First-principles data

compound & space group & case & functional & remark & result \\
\hline
monoclinic Ga₂O₃ & - & complex formed by Mg on the Ga site and S on the O site, charge 0, spin 1/2, on the O site with 3 Ga at a mean 1.91 Å and the Ga site with 6 O at a mean 2.00 Å, about C1 symmetry & DD-PBE0 on HSE06 geometries & this charge is never the stable one & total net spin on gallium atoms 0.00 electrons; total net spin on magnesium atoms 0.04 electrons; total net spin on oxygen atoms 0.36 electrons; total net spin on sulfur atoms 0.61 electrons \\
wurtzite GaN & P6₃mc & Rh on the Ga site, charge +1, spin 1/2, about C1 symmetry & DD-PBE0 on HSE06 geometries & - & total net spin on gallium atoms 0.04 electrons; total net spin on nitrogen atoms 0.40 electrons; total net spin on rhodium atoms 0.56 electrons \\
3C-GaP & - & complex formed by Mg on the Ga site and a missing P atom, charge +1, spin 1/2, about C3v symmetry & PBEsol on HSE06 geometries & this charge is never the stable one & total net spin on gallium atoms 0.61 electrons; total net spin on magnesium atoms 0.13 electrons; total net spin on phosphorus atoms 0.26 electrons \\